Simulation summary

formula; space group; case; functional; result
Sb2S2Te; R3m; sheet, 3 layers; vdW-DF3-opt2; cleavage energy 0.5 J/m^2
rhombohedral Al2In3N4As; R3m; -; r2SCAN; cell volume per atom 16 Å³ per atom